Simulation summary

Compound; Space group; Case; Functional; Remark; Result
SnCoCuAu; P3m1; -; hybrid DFT (HSE06); -; "elastic constant C13 71.08 GPa; elastic constant C33 160.1 GPa; elastic constant C44 34.49 GPa; Poisson's ratio (Hill average) 0.400; longitudinal speed of sound in a polycrystal 3.479 km/s; transverse speed of sound in a polycrystal 1.421 km/s"
CrLi2O2; P-3m1; -; hybrid DFT (HSE06); not the ground state; calculated band gap 0.00 eV
Zn2BeTe3; P3m1; pressurized to 1 GPa; hybrid DFT (HSE06); without LO-TO splitting; top optical phonon 481 cm⁻¹
Zn3CdSSe2Te; P1; -; PET-OMat-S (machine-learned potential); -; bulk modulus 51 GPa
Ga5P3As2; Cm; pressurized to 2 GPa; DFT (PBEsol); -; static permittivity 13.3
LaSeS; Cm; -; r²SCAN+SOC; -; volume 28.3 Å³ per atom
ZnMgCdSSe2; Cc; uniaxially strained by -1.5% along [010]; DFT (PBEsol); -; "lowest optical phonon at the zone centre (negative if imaginary) 44.72 cm⁻¹; mean electronic relative permittivity 6.063; long-wavelength refractive index (mean over directions) 2.462"
AgAu4Ni; P4/mmm; -; DFT (r2SCAN); -; lowest optical phonon at the zone centre (negative if imaginary) 45.92 cm⁻¹
WC-type NbN; P-6m2; uniaxially strained by -3% along [11-20]; PET-OMat-S (machine-learned potential); -; lowest optical phonon at the zone centre (negative if imaginary) 520.5 cm⁻¹
AlGa4N4As; I-4m2; -; hybrid DFT (HSE06); -; elastic Debye temperature 523.3 K
SrBiSbSnO6; R3; -; MACE-MPA-0 (machine-learned potential); doubtful: the cell and its end members may not have kept one structure; energy of mixing from SrBi2SnO6 and SrSb2SnO6 in the R3 structure 38.26 meV/atom
GaNiO3; P63/mmc; (11-20)-plane biaxial strain: -1%; DFT (r2SCAN); -; "density of states within about 0.2 eV of the Fermi level 0.256 states/eV per atom; spin polarisation near the Fermi level 100 %; largest spin moment on one atom 1.020 μB; energy relative to the unstrained cell 0.928 meV/atom; mean in-plane stress, positive in tension -1.918 GPa"
AuSr2; I4/mcm; -; DFT (r2SCAN); -; "resistivity from phonons at 300 K (in the basal plane) 30.59 μΩ cm; resistivity from phonons at 300 K (along c) 26.72 μΩ cm; electron-phonon coupling constant λ 0.311; electrons' mean free path at 300 K 7.595 nm"
SnZnCu2S2Te2; Fmm2; -; DFT (PBEsol); -; volume 23.4 Å³ per atom
AlB3N4; Pm; uniaxially strained by -1.5% along [001]; rev-vdW-DF2; -; "energy relative to the unstrained cell 1.675 meV/atom; uniaxial stress, positive in tension -4.506 GPa"
Sr3BaS4; Cmmm; -; MACE-MPA-0 (machine-learned potential); -; lowest optical phonon at the zone centre (negative if imaginary) 72.58 cm⁻¹
Zr3HfI8; R3m; -; HSE06+D3; -; calculated smallest direct gap 0.925 eV
PbCdSeTe; P3m1; pressurized to 4.5 GPa; rVV10; -; volume 30.8 Å³ per atom
gamma-CsPbI3; Pnma; +0.5% biaxial strain in the (001) plane; MACE-MPA-0 (machine-learned potential); -; lowest optical phonon at the zone centre (negative if imaginary) 14.81 cm⁻¹
HfSeS; P3m1; 3 + 3 superlattice; PET-OMAD-S+D3(BJ) (machine-learned potential); -; "mean lattice thermal conductivity at 300 K 7.121 W/(m K); lattice thermal conductivity across the c axis at 300 K 9.897 W/(m K); lattice thermal conductivity along the c axis at 300 K 1.570 W/(m K); mean lattice thermal conductivity at 300 K with a single isotope of each element 7.221 W/(m K)"
Ga2AsSb; P3m1; pressurized to 4 GPa; DFT (r2SCAN); -; volume 24.3 Å³ per atom
InAu3; Pmm2; keeping the Au3Ag lattice; DFT (r2SCAN); -; "density of states within about 0.2 eV of the Fermi level 0.319 states/eV per atom; mean Fermi velocity 10.06 10⁵ m/s; Drude plasma energy (mean over directions) 7.886 eV; resistivity times mean free path, ρλ (mean over directions) 9.438 10⁻¹⁶ Ω m²"
BaSrFe2O6; Fm-3m; -; hybrid DFT (HSE06); -; lowest optical phonon at the zone centre (negative if imaginary) -192.6 cm⁻¹
Ga4N2AsSb; Pmm2; -; DFT (r2SCAN); -; density of states within about 0.2 eV of the Fermi level 0.176 states/eV per atom